Simulation summary

Formula; System; Theory; Remark; Result
monolayer GeH stacked on monolayer HfSe2; -; r²SCAN+rVV10 with HSE06 band edges; unreliable, as it has next to no gap; conduction-band edge of GeH above that of HfSe2 1.538 eV
tetragonal Sn(100)/rhombohedral B6P(01-12) junction; -; r²SCAN+rVV10; -; "minimum interfacial distance 2.26 Å; interfacial dipole energy -0.58 eV"
Ga impurity on a mixed (Ge,Si) site at the interface between C49-TiSi2(010) and Si0.5Ge0.5(001); 1.62 × 10¹⁴ atoms per square centimeter; r2SCAN meta-GGA; "a nearly equal site gives another shift; the Fermi level reaches a band edge; an idealized interface; this method failed its lab check"; change in n-type Schottky barrier height (doped − undoped) 0.20 eV
hexagonal NbSi2(0001)/cubic GeTe(111) junction; -; r²SCAN+rVV10; -; "minimum interfacial distance 2.35 Å; interfacial dipole energy -0.53 eV"
monoclinic MgWO4(010)/tetragonal TeO2(101) junction; -; r²SCAN+rVV10; -; "work of separation (WoS) 0.66 J m-2; minimum interfacial distance 2.18 Å; interfacial dipole energy 0.45 eV"
cubic ThP(100)/cubic NbIr3(100) junction; -; r²SCAN+rVV10; -; "work of separation (WoS) 3.96 J m-2; minimum interfacial distance 2.49 Å; contact potential across the interface -2.17 eV"
Pm-3m SrTiO3(110) on I-42d CuInS2(110); -; r²SCAN+rVV10; -; "work of separation (WoS) 1.15 J m-2; minimum interfacial distance 2.23 Å; interfacial dipole energy -0.93 eV"
Cmce CoGe2(110) on Fm-3m CrN(100); -; r²SCAN+rVV10 with HSE06 band edges; this method failed a lab check: a barrier's change between two metals on one substrate; "Schottky barrier to the conduction band 0.71 eV; Schottky barrier to the valence band 0.91 eV"
film of VNi3 on AlN(0001); -; r2SCAN meta-GGA; -; interface energy per unit area 2.81 J m-2
crystalline NbTiC2 on amorphous HfSiO4 with 4.5 O/nm² between them; -; r2SCAN meta-GGA; a learned potential made the glass; workfunction of the detached gate metal 4.842 eV
V3Pd on H-terminated diamond(111); -; r2SCAN meta-GGA; -; interface energy per unit area 1.36 J m-2
GaN/a-Y0.6Al0.4O1.5 interface; -; r²SCAN with hybrid band edges; "a learned potential made the glass; this method failed a lab check: barrier for electrons"; conduction-band edge of Y0.6Al0.4O1.5 above that of GaN 1.864 eV
C2/c Li3TaO4(010) on Amm2 BaTiO3(100); -; r²SCAN+rVV10 with HSE06 band edges; -; "valence-band edge of Li3TaO4 above that of BaTiO3 -0.10 eV; conduction-band edge of Li3TaO4 above that of BaTiO3 2.54 eV"
film of NbPd3 on AlN(0001); -; r2SCAN meta-GGA; -; interface energy per unit area 1.97 J m-2
ZrSi on O-terminated diamond(111); -; r²SCAN with HSE06 band edges; this method failed its lab check; "Schottky barrier to the conduction band 3.60 eV; Schottky barrier to the valence band 1.70 eV"
film of PdGe on InAlAs2(001); -; r²SCAN with HSE06 band edges; "this method failed a lab check: a barrier's change between two contacts on one III–V crystal; this method failed a lab check: a barrier's change between two nitrides or other such compounds on Si or Ge"; "Schottky barrier to the conduction band 0.63 eV; Schottky barrier to the valence band 0.73 eV"
tetragonal BaWO4(001) deposited on orthorhombic LaYO3(100); -; r²SCAN+rVV10 with HSE06 band edges; -; "valence-band edge of BaWO4 above that of LaYO3 -1.43 eV; conduction-band edge of BaWO4 above that of LaYO3 -1.57 eV"
F-43m ZnS(110) on I-42d ZnGeP2(110); -; r²SCAN+rVV10 with dielectric-dependent hybrid r²SCAN band edges; not checked against measurements; "valence-band edge of ZnS above that of ZnGeP2 -1.51 eV; conduction-band edge of ZnS above that of ZnGeP2 0.57 eV"
Ru(0001)/spinel-type MgGa2O4(001) interface; -; r²SCAN+rVV10; -; interlayer distance at the interface 2.21 Å
Im-3m Ta(110) on R-3m RbNdO2(0001); -; r²SCAN+rVV10; this method failed a lab check: work of separation; work of separation (WoS) 0.41 J m-2
Fm-3m Li2Te(111) on P-3m1 ThCu2P2(0001); -; r²SCAN+rVV10 with HSE06 band edges; -; "valence-band edge of Li2Te above that of ThCu2P2 -0.81 eV; conduction-band edge of Li2Te above that of ThCu2P2 1.76 eV"
InSb/Ga0.3125In0.6875Sb heterojunction, (001) orientation, at the in-plane lattice constant of InSb; -; HSE06 with spin–orbit coupling; a layer has next to no gap; "conduction-band edge of Ga0.3125In0.6875Sb above that of InSb -0.114 eV; valence-band edge of InSb above that of Ga0.3125In0.6875Sb -0.092 eV; computed band gap of InSb 0.077 eV; computed band gap of Ga0.3125In0.6875Sb -0.128 eV"
cubic TiRe(110)/monoclinic Al2O3(100); -; r²SCAN+rVV10 with HSE06 band edges; this method failed a lab check: a barrier's change between two metals on one substrate; "Schottky barrier to the conduction band 2.07 eV; Schottky barrier to the valence band 4.57 eV"
film of LaB6 on N-terminated diamond(100); -; r²SCAN with HSE06 band edges; this method failed its lab check; "Schottky barrier to the conduction band 3.22 eV; Schottky barrier to the valence band 2.07 eV"
hexagonal WSe2(0001) deposited on rhombohedral Sr3V2O8(0001); -; r²SCAN+rVV10 with HSE06 band edges; -; "valence-band edge of WSe2 above that of Sr3V2O8 0.81 eV; conduction-band edge of WSe2 above that of Sr3V2O8 -3.01 eV"
film of Lu3Si5 on Si(111), with Ag segregated at the interface; -; r²SCAN with HSE06 band edges; this method failed its lab check; "Schottky barrier to the conduction band 0.16 eV; Schottky barrier to the valence band 0.96 eV"
trigonal Te(10-10)/orthorhombic GeSe(100) junction; -; r²SCAN+rVV10; -; "work of separation (WoS) 0.32 J m-2; minimum interfacial distance 3.42 Å; interfacial dipole energy 0.02 eV"
film of PdSb on GaN(000-1); -; r²SCAN with HSE06 band edges; this method failed its lab check; "Schottky barrier to the conduction band 1.61 eV; Schottky barrier to the valence band 1.54 eV"
cubic ErMg(111)/hexagonal AcBr3(10-10) junction; -; r²SCAN+rVV10; this method failed a lab check: work of separation; work of separation (WoS) 0.54 J m-2
tetragonal AlInP2(100) [zincblende (110)]/cubic CuBr(110) junction; -; r²SCAN+rVV10; -; "interfacial separation energy per unit area 1.21 J m-2; minimum distance across the interface 2.17 Å; dipole at the interface 0.23 eV"
film of Ru on diamond(100); -; r2SCAN meta-GGA; -; interface energy per unit area 4.17 J m-2
film of ZrH on ZnO(10-10); -; r2SCAN meta-GGA; -; interface energy per unit area -4.34 J m-2